Calculated properties

MgGeAs2(100) (I-42d)/Sr3Sn2O7(100) (Cmcm) stack by r2SCAN+rVV10 with HSE06 band edges → valence offset (film less substrate) 3.02 eV, conduction offset (film less substrate) 0.398 eV
ZnO(11-20) (P63mc)/ZnGeP2(100) (I-42d) stack by r2SCAN+rVV10 with HSE06 band edges → valence offset (film less substrate) -1.58 eV, conduction offset (film less substrate) -0.926 eV
Bi2Se3(0001) (R-3m)/CdAs2O6(10-10) (P-31m) stack by r2SCAN+rVV10 with HSE06 band edges → valence offset (film less substrate) 3.94 eV, conduction offset (film less substrate) -0.0607 eV
BaCu2O2(001) (I41/amd)/GaAs(100) (F-43m) stack by r2SCAN+rVV10 with HSE06 band edges → valence offset (film less substrate) -0.902 eV, conduction offset (film less substrate) 0.376 eV
P2/c ScNbO4(110) on R-3 BaSnF6(01-12) by r2SCAN+rVV10 with HSE06 band edges → valence offset (film less substrate) 3.11 eV, conduction offset (film less substrate) 0.499 eV
LaAlO3(10-14) (R-3c)/Nb2O5(100) (C2/c) stack by r2SCAN+rVV10 with HSE06 band edges → valence offset (film less substrate) 0.0197 eV, conduction offset (film less substrate) 1.16 eV
C2/c SrGeO3(11-1) on Fm-3m LiCl(100) by r2SCAN+rVV10 with HSE06 band edges → valence offset (film less substrate) -0.219 eV, conduction offset (film less substrate) -2.84 eV
TeO2(100) (P41212)/MgSc2S4(100) (Fd-3m) stack by r2SCAN+rVV10 with HSE06 band edges → valence offset (film less substrate) -0.388 eV, conduction offset (film less substrate) 1.13 eV
Ar(110) (Fm-3m)/HfO2(011) (Pbca) stack, coincidence cell 2 by r2SCAN+rVV10 with HSE06 band edges → valence offset (film less substrate) -3.83 eV, conduction offset (film less substrate) 0.569 eV
Ba3MgNb2O9(11-20) (P-3m1)/K2PtCl6(110) (Fm-3m) stack by r2SCAN+rVV10 with HSE06 band edges → valence offset (film less substrate) 0.963 eV, conduction offset (film less substrate) 2.30 eV
MoO3(100) (Pnma)/BP(110) (F-43m) stack by r2SCAN+rVV10 with HSE06 band edges → valence offset (film less substrate) -2.40 eV, conduction offset (film less substrate) -1.15 eV
NbFeSb(110) (F-43m)/HfO2(110) (Fm-3m) stack, coincidence cell 2 by r2SCAN+rVV10 with HSE06 band edges → valence offset (film less substrate) 3.10 eV, conduction offset (film less substrate) -1.07 eV
ZnIn2Se4(100) (I-4)/Pb2OClF(010) (Cmme) stack by r2SCAN+rVV10 with HSE06 band edges → valence offset (film less substrate) 0.904 eV, conduction offset (film less substrate) -0.616 eV
BaTiO3(11-20) (R3m)/InGaAs2(100) (P-4m2) [zincblende (110)] stack, coincidence cell 3 by r2SCAN+rVV10 with HSE06 band edges → valence offset (film less substrate) -3.15 eV, conduction offset (film less substrate) -0.0434 eV
AlInP2(100) (P-4m2) [zincblende (110)]/Cs2HgO2(001) (I4/mmm) stack, coincidence cell 3 by r2SCAN+rVV10 with HSE06 band edges → valence offset (film less substrate) -1.17 eV, conduction offset (film less substrate) -2.39 eV
CuGaTe2(110) (I-42d)/CsS(101) (Immm) stack, coincidence cell 2 by r2SCAN+rVV10 with HSE06 band edges → valence offset (film less substrate) 0.417 eV, conduction offset (film less substrate) -1.09 eV